Computed values

Within HSE06, an O vacancy in amorphous In-Zn oxide (In:Zn = 1:2) (mean over 9 sites with 2 In + 2 Zn around the O site, Fermi level at the conduction band minimum, against ½O2) (remark: a learned potential made the glass; not checked against measurements) is found to have a formation energy (charge +2) of 2.51 eV.

Within rev-vdW-DF2, Ti(cyclo[CCHCHCHCHCH])(C6H6) adsorbed on Si-terminated C54-TiSi2(111) precovered with 15.4 Si per nm² (slab area 1.82 × 10⁻¹⁴ cm² per cell) (remark: this method missed its lab check on clean surfaces; the surface itself rearranges; the layer rearranges into a lower form than its reference; the layer is metastable) is found to have a formation energy (against Ti(s), CH4(g) and H2(g)) of 10.34 eV.

Within r2SCAN+rVV10//rev-vdW-DF2, adsorbed CH$_2$CNHCH$_2$ on Co/Si-terminated CoSi(100) (remark: the same calculation in rev-vdW-DF2 missed its lab check; the slab's lower magnetic state isn't used) is found to have a formation energy (against CH4(g), NH3(g) and H2(g)) of 3.43 eV.

interstitial N$_2$ in amorphous In-Zn-O (In:Zn = 5:1) (relative to N$_2$ gas with E$_F$ at the conduction band minimum, for a void-adjacent site whose q = 0 configuration is molecular N$_2$ with neither N metal-bound) was studied in DD-PBE0 (remark: a learned potential made the glass; not checked against measurements; without dispersion; one site in one model), where its formation energy (charge 0) equals 0.76 eV.

atomic Al adsorbed on Al-terminated θ-CuAl2(001) precovered with 15.7 Al per nm² (slab area 1.46 × 10⁻¹⁴ cm² per cell) was studied in r2SCAN+rVV10//rev-vdW-DF2 (remark: the same calculation in rev-vdW-DF2 missed its lab check on clean surfaces; the surface itself rearranges), where its formation energy (against Al(s)) equals 0.23 eV and its change in adsorption energy from the clean surface (positive if weaker) equals 0.07 eV.

Within HSE06, oxygen vacancy near the a-Al$_2$O$_3$/a-InGaZn$_4$O$_7$ interface (interface 1, depth 0.7 Å into a-Al$_2$O$_3$, CN(Al) = 2, CN(Zn) = 1, Fermi energy at the a-InGaZn$_4$O$_7$ VBM, molecular O$_2$ as reference) (remark: one site in one model; includes a wider rearrangement of the stack; not converged with the cell's size; a lower structure may be missing; not checked against measurements) is found to have a formation energy (charge +2) of -0.83 eV.

Si-terminated IrSi(011) slab (axes b < a < c) carrying adsorbed SiCl$_3$ was studied in optB88-vdW//rev-vdW-DF2 (remark: the same calculation in rev-vdW-DF2 missed its lab check; some starts fell apart, so it may be short-lived), where its formation energy (against HCl(g), SiH4(g) and H2(g)) equals -3.97 eV.

Hf(NH)F4 adsorbed on Hf/N-terminated HfN(100) was studied in rev-vdW-DF2 (remark: this method missed its lab check; the program warned about an electronic state), where its formation energy (against Hf(s), HF(g), NH3(g) and H2(g)) equals -11.74 eV.

oxygen vacancy near the a-HfO$_2$/a-InGaZn$_4$O$_7$ interface (5.4 Å from interface 1 in a-HfO$_2$, coordinated by 3 Hf, E$_F$ at the a-InGaZn$_4$O$_7$ VBM, chemical potential referenced to O$_2$ molecules) was studied in HSE06 (remark: one site in one model; not checked against measurements), where its formation energy (charge +1) equals 3.31 eV and its formation energy (charge 0) equals 6.83 eV.

interstitial Cl in amorphous In-Ga-Zn oxide (In:Ga:Zn = 1:1:4) (at a site where it rests at charge -1 as a chloride ion, with Cl bonded to Zn at 2.49 Å, Zn at 2.59 Å, Zn at 2.60 Å, Fermi level at the conduction band minimum, against ½Cl2) was studied in r²SCAN (remark: a learned potential made the glass; not checked against measurements; one site in one model), where its formation energy (charge -1) equals -0.98 eV.

Within r2SCAN+rVV10//rev-vdW-DF2, adsorbed cyclic CCHCHCHCH on the NiSi(111) surface exposing both Ni and Si (remark: the same calculation in rev-vdW-DF2 missed its lab check) is found to have a formation energy (against CH4(g) and H2(g)) of 5.80 eV.

Within DD-PBE0, a-In-Ga-Zn-O (In:Ga:Zn = 1:1:2) containing an F_i defect (site occupied as fluoride at defect charge -1, F bound 1.90 Å from Ga and 2.22 Å from In, electron chemical potential at the CBM, ½F$_2$ reference state) (remark: a learned potential made the glass; not checked against measurements; one site in one model; includes a lasting rearrangement of the glass) is found to have a formation energy (charge -1) of -3.44 eV.

Within HSE06, a peroxide O-O bond arising from self-trapping of holes (net charge +2) in InGaZnO$_4$ glass cooled at 3 K ps⁻¹ (located within a few Å of an O atom contributing to the VBM, whose bonds were originally 1.86 Å to Zn and 2.03 and 2.10 Å to In, ε$_F$ at the CBM, relative to the defect-free host) (remark: a learned potential made the glass; not checked against measurements, and a related check on crystals missed; one site in one model) is found to have a formation energy (charge +2) of 2.81 eV.

Within r²SCAN, self-trapped holes (a peroxide at charge +2) in amorphous In2O3 (on atoms within a few Å of an O site at the top of the valence band, originally bonded to In at 2.05 Å, In at 2.07 Å, In at 2.08 Å, Fermi level at the conduction band minimum, against the perfect film) (remark: a learned potential made the glass; not checked against measurements, and a related check on crystals missed; one site in one model; includes a lasting rearrangement of the glass) is found to have a formation energy (charge +2) of 1.75 eV.

Within DD-PBE0, F on O's site in amorphous In-Zn oxide (In:Zn = 1:1) (mean over sites, Fermi level at the conduction band minimum, against ½F2 and ½O2) (remark: a learned potential made the glass; not checked against measurements; the sites that gave a value needn't be typical; some sites trap no further electrons; some of its traps are shallow in r2SCAN, and may ionise in a larger cell) is found to have a formation energy (charge -1) of 0.71 eV.

Within rev-vdW-DF2, CH$_3$C(C)OH/Ru(0001) (remark: this method missed its lab check) is found to have a formation energy (against CH4(g), H2O(g) and H2(g)) of 2.15 eV.

AlCl4 adsorbed on Al/Co-terminated CoAl(110) was studied in r2SCAN+rVV10//rev-vdW-DF2 (remark: the same calculation in rev-vdW-DF2 missed its lab check; a bond is so stretched that an adsorbate may be little more than its pieces; some starts fell apart, so it may be short-lived; the slab's lower magnetic state isn't used), where its formation energy (against Al(s), HCl(g) and H2(g)) equals -7.04 eV.

BHF/W(110) was studied in rev-vdW-DF2 (remark: this method missed its lab check), where its formation energy (against BH3(g), HF(g) and H2(g)) equals -3.27 eV.

Within RPBE//rev-vdW-DF2, SiH$_2$N(CH$_3$)$_2$ on Si-terminated h-MoSi$_2$(10$\bar{1}$1) (remark: the same calculation in rev-vdW-DF2 missed its lab check; the surface itself rearranges; some starts fell apart, so it may be short-lived) is found to have a formation energy (against CH4(g), NH3(g), SiH4(g) and H2(g)) of 1.73 eV.

Within RPBE//rev-vdW-DF2, OC(O)CHC(O)O adsorbed on Pt(111) (remark: the same calculation in rev-vdW-DF2 missed its lab check) is found to have a formation energy (against H2O(g), CH4(g) and H2(g)) of 8.14 eV.

a Si vacancy near the interface of HfO2 on Si(001) (3.1 Å into the Si from interface 1, the upper (001) face of Si against HfO2, at a site bonded to 4 Si, Fermi level at the VBM of Si, against Si) was studied in HISS (remark: one site in one model; includes a wider rearrangement of the stack; the carrier is trapped on other atoms nearby; not checked against measurements), where its formation energy (charge +1) equals 2.67 eV.

an H interstitial near where Al$_2$O$_3$ meets the (0001) face of Al$_{0.25}$Ga$_{0.75}$N (1.2 Å into the amorphous Al2O3 from interface 1, the Ga face, (0001), of Al0.25Ga0.75N against Al2O3, bonded to 1 O at charge +1, bonded to 1 Al at charge -1, Fermi level at the VBM of Al0.25Ga0.75N, against H2 molecules) was studied in HISS (remark: one site in one model; its depth differs with its charge; not checked against measurements), where its formation energy (charge -1) equals 4.88 eV.

Si-terminated PtSi(011) slab (axes b < a < c) carrying adsorbed CH$_2$CH was studied in rev-vdW-DF2 (remark: this method missed its lab check), where its formation energy (against CH4(g) and H2(g)) equals 1.62 eV.

Within rev-vdW-DF2, MoF$_2$ adsorbed on Mo(110) already carrying 10.7 C adatoms per square nanometre (slab area 1.12 × 10⁻¹⁴ cm² per cell) (remark: this method missed its lab check on clean surfaces; the surface itself rearranges; the layer rearranges into a higher form than its reference, and a lower one may exist; the layer has a lower arrangement that the search missed; may include a further rebuilding of the surface) is found to have a formation energy (against Mo(s), HF(g) and H2(g)) of -4.22 eV and a change in adsorption energy from the clean surface (positive if weaker) of -2.29 eV.

Within RPBE//rev-vdW-DF2, Zr(CH3)Cp2 adsorbed on Si-terminated ZrSi2(021) (axes c < a < b) (remark: the same calculation in rev-vdW-DF2 missed its lab check) is found to have a formation energy (against Zr(s), CH4(g) and H2(g)) of 12.01 eV.

Within HSE06, oxygen vacancy near the a-HfO$_2$/a-InGa$_3$Zn$_2$O$_8$ interface (distance to interface 1 = 6.3 Å, in a-InGa$_3$Zn$_2$O$_8$, neighbors 2 × Ga, 1 × In, E$_F$ − E$_{VBM}$(a-InGa$_3$Zn$_2$O$_8$) = 0, μ from the O$_2$ molecule) (remark: one site in one model; a nearby site is lower; a lower state of another sort isn't counted; a lower structure may be missing; not checked against measurements) is found to have a formation energy (charge +2) of -0.48 eV.

near-interfacial O_i defect in an a-Al$_2$O$_3$/a-InGaZnO$_4$ stack (d = 0.5 Å from interface 1 into a-InGaZnO$_4$, bonding: 1 O (q = +2), 2 Ga + 1 Zn (q = -2), E$_F$ = VBM of a-InGaZnO$_4$, reference: molecular O$_2$) was studied in HISS (remark: one site in one model; not checked against measurements), where its formation energy (charge +2) equals -2.00 eV, its formation energy (charge +1) equals -0.50 eV and its formation energy (charge 0) equals 1.18 eV.

Within DD-PBE0, a-In-Ga-Zn-O (In:Ga:Zn = 1:3:2) containing an Cl_i defect (at a site where it rests at charge -1 as a chloride ion, with Cl bonded to Zn at 2.56 Å, In at 2.56 Å, Zn at 2.65 Å, Zn at 2.74 Å, Fermi level at the conduction band minimum, against ½Cl2) (remark: a learned potential made the glass; not checked against measurements; one site in one model) is found to have a formation energy (charge -1) of -0.82 eV.

Within RPBE//rev-vdW-DF2, N adatom on Ir(111) already carrying 3.9 NH species/nm² (slab area 1.03 × 10⁻¹⁴ cm² per cell) (remark: the same calculation in rev-vdW-DF2 missed its lab check on clean surfaces; the layer rearranges into a lower form than its reference; the search may have missed a lower arrangement of the layer) is found to have a formation energy (against NH3(g) and H2(g)) of 1.17 eV and a change in adsorption energy from the clean surface (positive if weaker) of 0.26 eV.

the O-site N dopant in amorphous InGaZnO (In/Ga/Zn = 1/4/1) (for E$_F$ at the conduction band minimum and ½N$_2$ and ½O$_2$ reservoirs, at the oxygen site formerly bound to gallium at 1.81, 1.93 and 1.94 Å) was studied in HSE06 (relaxed in HSE06) (remark: a learned potential made the glass; not checked against measurements, and a related check on crystals missed; one site in one model; includes a lasting rearrangement of the glass), where its formation energy (charge -1) equals 2.91 eV.

chlorine substituting for oxygen in amorphous gallium zinc oxide with Ga:Zn = 1:5 (mean over sites, E$_F$ = E$_c$, versus ½Cl$_2$ and ½O$_2$) was studied in HISS (remark: a learned potential made the glass; not checked against measurements; some of its traps are shallow in r2SCAN, and may ionise in a larger cell), where its formation energy (charge -1) equals 2.33 eV.

Ti(N(CH3)2)2 adsorbed on Al-terminated γ-TiAl(110) was studied in rev-vdW-DF2 (remark: this method missed its lab check), where its formation energy (against Ti(s), CH4(g), NH3(g) and H2(g)) equals 1.10 eV.